DFT results

According to detailed balance with unit sticking on optB88-vdW//rev-vdW-DF2, the aluminum acetylacetonate species Al(acac)(CH3)2 on Mo(111) (acac: acetylacetonate) (remark: the same calculation in rev-vdW-DF2 missed its lab check on binding energies) has a log10 k_des (s⁻¹) at 200 °C of -14.5, a log10 k_des (s⁻¹) at 300 °C of -8.4 and a log10 k_des (s⁻¹) at 400 °C of -4.1. At the detailed balance with unit sticking on r2SCAN+rVV10//rev-vdW-DF2 level, CH3CCH on Al/Ru-terminated RuAl(110) (remark: the same calculation in rev-vdW-DF2 missed its lab check on binding energies; the slab's lower magnetic state isn't used) shows a log10 k_des (s⁻¹) at 200 °C of -17.5, a log10 k_des (s⁻¹) at 300 °C of -11.4 and a log10 k_des (s⁻¹) at 400 °C of -7.1. At the detailed balance with unit sticking on optB88-vdW//rev-vdW-DF2 level, the TiF3–TiSi2(131) adsorption system (Strukturbericht C54 substrate, Si/Ti termination, Miller indices in the a < b < c setting) (remark: the same calculation in rev-vdW-DF2 missed its lab check on binding energies) shows a log10 k_des (s⁻¹) at 200 °C of -23.6, a log10 k_des (s⁻¹) at 300 °C of -16.4 and a log10 k_des (s⁻¹) at 400 °C of -11.4. At the detailed balance with unit sticking on r2SCAN+rVV10//rev-vdW-DF2 level, AlH2(dmap) adsorbed on Al/Cu-terminated θ-CuAl2(101) (dmap: 1-dimethylamino-2-propoxide) (remark: the same calculation in rev-vdW-DF2 missed its lab check on binding energies; a bond is so stretched that an adsorbate may be little more than its pieces) shows a log10 k_des (s⁻¹) at 200 °C of -5.1, a log10 k_des (s⁻¹) at 300 °C of -1.1 and a log10 k_des (s⁻¹) at 400 °C of 1.7. According to detailed balance with unit sticking on rev-vdW-DF2, Pt(CH3)2(cod) adsorbed on Pt(111) (cod: 1,5-cyclooctadiene) (remark: this method missed its lab check on binding energies) has a log10 k_des (s⁻¹) at 200 °C of -3.2, a log10 k_des (s⁻¹) at 300 °C of 0.6 and a log10 k_des (s⁻¹) at 400 °C of 3.3. At the detailed balance with unit sticking on optB88-vdW//rev-vdW-DF2 level, the SiFI3 adsorbate on the Si termination of HfSi(210) (axis convention b < c < a) (remark: the same calculation in rev-vdW-DF2 missed its lab check on binding energies; an adsorbate has partly split; some starts fell apart, so it may be short-lived) shows a log10 k_des (s⁻¹) at 200 °C of -13.6, a log10 k_des (s⁻¹) at 300 °C of -8.4 and a log10 k_des (s⁻¹) at 400 °C of -4.8. At the detailed balance with unit sticking on rev-vdW-DF2 level, ZrBr3 adsorbed on Al-terminated D023-ZrAl3(110) (remark: this method missed its lab check on binding energies) shows a log10 k_des (s⁻¹) at 200 °C of -14.2, a log10 k_des (s⁻¹) at 300 °C of -8.7 and a log10 k_des (s⁻¹) at 400 °C of -4.8. At the detailed balance with unit sticking on optB88-vdW//rev-vdW-DF2 level, C2H6(ads) on the mixed Sc–Si termination of ScSi(010) (unit cell edges c < a < b) (remark: the same calculation in rev-vdW-DF2 missed its lab check on binding energies) shows a log10 k_des (s⁻¹) at 200 °C of 10.6, a log10 k_des (s⁻¹) at 300 °C of 11.2 and a log10 k_des (s⁻¹) at 400 °C of 11.5. According to detailed balance with unit sticking on rev-vdW-DF2, AlClF2 adsorbate on Ni2Al3(10-11), Al-terminated (remark: this method missed its lab check on binding energies) has a log10 k_des (s⁻¹) at 200 °C of -9.6, a log10 k_des (s⁻¹) at 300 °C of -5.0 and a log10 k_des (s⁻¹) at 400 °C of -1.8. At the detailed balance with unit sticking on optB88-vdW//rev-vdW-DF2 level, CO adsorbed on Al/Cu-terminated η2-CuAl(001) (axes b < c < a) (remark: the same calculation in rev-vdW-DF2 missed its lab check on binding energies) shows a log10 k_des (s⁻¹) at 200 °C of 7.3, a log10 k_des (s⁻¹) at 300 °C of 8.7 and a log10 k_des (s⁻¹) at 400 °C of 9.6. At the detailed balance with unit sticking on r2SCAN+rVV10//rev-vdW-DF2 level, BH2N(C(CH3)(NCH3))(CH3) adsorbed on Cu(111) (remark: the same calculation in rev-vdW-DF2 missed its lab check on binding energies; a lower, chelated state may have been missed) shows a log10 k_des (s⁻¹) at 200 °C of 0.8. According to detailed balance with unit sticking on RPBE//rev-vdW-DF2, SiH3I adsorbate on Mo5Si3(110), Si-terminated (remark: the same calculation in rev-vdW-DF2 missed its lab check on binding energies; some starts fell apart, so it may be short-lived) has a log10 k_des (s⁻¹) at 200 °C of 11.2, a log10 k_des (s⁻¹) at 300 °C of 12.1 and a log10 k_des (s⁻¹) at 400 °C of 12.7. At the detailed balance with unit sticking on r2SCAN+rVV10//rev-vdW-DF2 level, BF3 adsorbed on the Ir (100) facet (remark: the same calculation in rev-vdW-DF2 missed its lab check on binding energies) shows a log10 k_des (s⁻¹) at 200 °C of 11.7, a log10 k_des (s⁻¹) at 300 °C of 12.1 and a log10 k_des (s⁻¹) at 400 °C of 12.3. At the detailed balance with unit sticking on rev-vdW-DF2 level, SiI3OCH3 adsorbate on the Si-terminated (021) surface of ZrSi2 (axis setting c < a < b) (remark: this method missed its lab check on binding energies) shows a log10 k_des (s⁻¹) at 200 °C of 9.4, a log10 k_des (s⁻¹) at 300 °C of 10.8 and a log10 k_des (s⁻¹) at 400 °C of 11.8. At the detailed balance with unit sticking on rev-vdW-DF2 level, CH3CH(CH3)NH2 on Co/Si-terminated CoSi2(110) (remark: this method missed its lab check on binding energies) shows a log10 k_des (s⁻¹) at 200 °C of 4.4, a log10 k_des (s⁻¹) at 300 °C of 6.5 and a log10 k_des (s⁻¹) at 400 °C of 8.0.